CaZrP₂ [R3m, no. 160] was studied in PET-OMAD-S (machine-learned potential), where its formation energy equals -1.2 eV per atom.
Within hybrid DFT (HSE06), a (100)-oriented film of BaCdBiF (about 9 Å thick (on the ordered crystal's own axes), with P for the outermost Bi) is found to have an ionization potential of 2.6 eV.
Within r²SCAN+rVV10, Fe₅O₈ [C2/m, no. 12] is found to have a computed band gap of 0.0 eV.
A neutral B-site vacancy in Ca₃Pt₆PdB₂ [C2/m, no. 12] (36-atom cell) was studied in r²SCAN+SOC, where its density of states within about 0.4 eV of the Fermi level equals 0.350 states/eV per atom.
Within DFT (PBEsol), a (101̄0) slab of Co₅Ni [P6̄2m, no. 189] (14.8 Å film) is found to have a work function of 4.5 eV.
Si substituting for Se (3-fold site) in Bi2Se3O10 [C2/c] (1 in 6) was studied in DFT (r2SCAN), where its substitution energy equals -5.1 eV.
Within TM, Cr₄Fe [I4/m, no. 87] is found to have a density of states within about 0.4 eV of the Fermi level of 1.004 states/eV per atom, a spin polarisation near the Fermi level of 24.99 % and a largest spin moment on one atom of 1.751 μB.
Ta₇NbC₄ [P3m1, no. 156] was studied in DFT (PBEsol), where its shear modulus (Hill average) equals 143.8 GPa, its Young's modulus (Hill average) equals 365.6 GPa, its elastic constant C11 equals 485.4 GPa, its elastic constant C12 equals 166.4 GPa and its elastic constant C13 equals 147.5 GPa.
Within DFT (r2SCAN), Ni₇Sn [P6̄m2, no. 187] is found to have a lattice constant a of 5.092 Å and a lattice constant c of 4.144 Å.
Neutral antisite Ru on the Hf sublattice in Hf₄Ru₇Ge₆ [Im3̄m, no. 229] (34-atom cell, from the pure elements) was studied in hybrid DFT (HSE06) (remark: doubtful: it includes the strain energy of another functional's geometry), where its formation energy equals 4.5 eV.
Within DFT (r2SCAN), a (1 0 0) slab of YRh₃P [I4mm, no. 107] (3.9 Å film) is found to have a mean distance to the nearest neighbour of 2.329 Å, a distance between the film's outermost nuclei of 2.119 Å and a shortest distance between two atoms of 2.219 Å.
A (100)-oriented film of SrPtAuSn₂ (about 9 Å thick (on the ordered crystal's own axes), with Ge for the outermost Sn) was studied in DFT (PBEsol), where its mean distance to the nearest neighbour equals 2.717 Å, its height between the outermost atoms equals 7.289 Å and its distance from a replaced site to the nearest atom of the rest of the film equals 2.444 Å.
Within DFT (PBEsol), AgAuCu₂In₈ [I4/mmm, no. 139] is found to have a bulk modulus of 67 GPa.
Within hybrid DFT (HSE06), a (0 1 0) slab of Sb₄Se₃Te₃ [Immm, no. 71] (9.1 Å film) is found to have a work function of 4.3 eV.
The (010) surface of CsRbHOCl [Cm] (6.5 Å film) was studied in r²SCAN+D4, where its ionization potential equals 4.6 eV.
A (1 1 0) slab of beryllium dihydride [I4̄2d, no. 122] (5.6 Å film) was studied in PBEsol+D3, where its surface energy equals 1.2 J/m².
Within DFT (PBEsol), copper gallium ditelluride [P3m1, no. 156] (remark: doubtful: the average over energy may be far from the value at the Fermi level itself, and can even change the other way) is found to have a density of states within about 0.4 eV of the Fermi level of 0.260 states/eV per atom.
LiCrGe₂O₆ [C2/c, no. 15] was studied in HSE12, where its net magnetic moment equals 0.3 μB per atom.
YPd₂Sn [P6₃/mmc, no. 194] was studied in HISS, where its computed band gap equals 0.0 eV. Experimentally, YPd2Sn (phase not stated) has a band gap of 0 eV (a metal, no gap).
A (0 1 0) slab of SrCuCo₂F₈ [Cmmm, no. 65] (3.6 Å film) was studied in r²SCAN+rVV10, where its largest spin moment on one atom equals 2.805 μB.
Within DFT (PBEsol), a (100)-oriented film of SrCuO₂ (about 9 Å thick, with Co for the outermost Cu) is found to have a density of states within about 0.2 eV of the Fermi level of 0.549 states/eV per atom and a largest spin moment on one atom of 1.516 μB.
Sc₃ZrSn₂N₂ [P3m1, no. 156] was studied in DFT (LDA), where its density of states within about 0.4 eV of the Fermi level equals 0.391 states/eV per atom.
Within MS1, cubic perovskite lanthanum aluminum oxide is found to have a computed band gap of 3.9 eV. In the lab, LaAlO3 (perovskite, R-3c) shows a band gap of 5.6 eV.
Within hybrid DFT (HSE06), a neutral N-site vacancy (site 2 of 4) in Ti₄NbCN₄ [R3m, no. 160] (40-atom cell) is found to have a density of states within about 0.4 eV of the Fermi level of 0.308 states/eV per atom.
A neutral Ag-site vacancy (next to 7 Ag, 2 Au and 2 Zn) in Au₃Ag₇Zn [P3, no. 143] (33-atom cell) was studied in r²SCAN+SOC, where its density of states within about 0.4 eV of the Fermi level equals 0.254 states/eV per atom.
Within HISS, a (112̄0) slab of PtNi₂Cu₃ [P3m1, no. 156] (7.8 Å film) (remark: doubtful) is found to have a work function of 4.3 eV.
Within DFT (r2SCAN), Sb substituting for Si in iron monosilicide [Pm3̄m, no. 221] (1 in 16) is found to have a density of states within about 0.4 eV of the Fermi level of 0.651 states/eV per atom.
Within rev-vdW-DF2, Bi substituting for Te (site 3 of 3) in W₂Mo₂S₅Te₃ [P3m1, no. 156] (1 in 9) (remark: doubtful: the moment doesn't fit the electron count, so bands are partly filled on this k-mesh) is found to have a net spin moment of the cell of 0.527 μB and a largest spin moment on one atom of 0.092 μB.
Within TM, Br substituting for I in AgCu2I4 [I-4] (1 in 20) is found to have a density of states within about 0.4 eV of the Fermi level of 0.790 states/eV per atom.
Within hybrid DFT (HSE06), a (1 0 0) slab of CaNiRuGe₂ [I4̄m2, no. 119] (4.0 Å film) (remark: doubtful: it includes the strain energy of another functional's geometry) is found to have a surface energy of 1.5 J/m².
A neutral La vacancy in BaLa2O4 [Cmcm] (28-atom cell) was studied in DFT (PBEsol), where its net spin moment of the cell equals 3 μB and its largest spin moment on one atom equals 0.429 μB.
Within r²SCAN+rVV10, a neutral Nb-site vacancy (next to 4 S and 2 Se) in NbMoS₂Se₂ [Imm2, no. 44] (24-atom cell, from the pure elements) is found to have a formation energy of 5.4 eV.